Simulation summary

r2SCAN run on K4Nb9O16 [Fmm2] finished: density = 5.24 g/cm³, energy above competing phases = 29 meV/atom, cohesive energy = 6.19 eV/atom, states at Fermi level = 0.17 per eV per atom
r2SCAN run on tetragonal Zr10NiSnSb4 [I422, no. 97] finished: density = 7.59 g/cm³, energy above competing phases = 21 meV/atom, cohesive energy = 5.39 eV/atom, states at Fermi level = 0.68 per eV per atom
r2SCAN run on hexagonal Ir2B3 [P6_3/mmc, no. 194] finished: density = 13.63 g/cm³, energy above competing phases = 64 meV/atom, cohesive energy = 6.69 eV/atom, states at Fermi level = 0.21 per eV per atom
r2SCAN run on CsCo8Ni12N4 [P4/mmm] finished: density = 6.63 g/cm³, energy above competing phases = 123 meV/atom, cohesive energy = 4.46 eV/atom, states at Fermi level = 0.75 per eV per atom
r2SCAN run on cubic Sm3Sb5O12 [I-43m, no. 217] finished: density = 6.35 g/cm³, energy above competing phases = -49 meV/atom
r2SCAN run on monoclinic Ag2ZrO3 [C2/m, no. 12] finished: density = 6.45 g/cm³, energy above competing phases = 53 meV/atom, cohesive energy = 5.22 eV/atom
r2SCAN run on rhombohedral Sn2P2Se6 (tin selenohypodiphosphate) [R-3, no. 148] finished: density = 4.44 g/cm³, energy above competing phases = 36 meV/atom, cohesive energy = 3.10 eV/atom [experimental value: Sn2P2Se6 (phase not stated): density 4.99 g/cm³ (monoclinic)]
r2SCAN run on monoclinic Ta2O5 (tantalum pentoxide) [C2/c, no. 15] finished: density = 8.70 g/cm³, energy above competing phases = -107 meV/atom, cohesive energy = 7.39 eV/atom [experimental value: Ta2O5 (phase not stated): density 8.02 g/cm³; Ta2O5 (rhombic): cohesive energy 7.1745 eV per atom (0 K)]
r2SCAN run on Na3Dy4CuPd24O32 [Imm2] finished: density = 8.39 g/cm³, energy above competing phases = 22 meV/atom
r²SCAN+rVV10 run on tetragonal Cs3K8SbTe4 [I4/m, no. 87] finished: density = 3.05 g/cm³, energy above competing phases = 23 meV/atom, cohesive energy = 2.46 eV/atom
r2SCAN run on orthorhombic ZrRh2 [Pnma, no. 62] finished: density = 10.23 g/cm³, energy above competing phases = 22 meV/atom, cohesive energy = 6.33 eV/atom, states at Fermi level = 0.53 per eV per atom
vdW-DF-cx run on SrCaN [C2/m] finished: density = 3.03 g/cm³, energy above competing phases = 4 meV/atom, states at Fermi level = 0.31 per eV per atom
r2SCAN run on tetragonal AgPdO2 [I4_1/amd, no. 141] finished: density = 7.55 g/cm³, energy above competing phases = 66 meV/atom, cohesive energy = 3.52 eV/atom, states at Fermi level = 0.50 per eV per atom
r2SCAN run on orthorhombic SrCa2Al6C6 [Pnma, no. 62] finished: density = 3.44 g/cm³, energy above competing phases = 94 meV/atom, cohesive energy = 5.10 eV/atom
r2SCAN run on tetragonal AgNi4O8 [I4/m, no. 87] finished: density = 6.23 g/cm³, energy above competing phases = -16 meV/atom, cohesive energy = 4.29 eV/atom, states at Fermi level = 0.35 per eV per atom
r2SCAN run on orthorhombic TiSi2O6 [Pbcn, no. 60] finished: density = 3.22 g/cm³, energy above competing phases = 36 meV/atom, cohesive energy = 6.54 eV/atom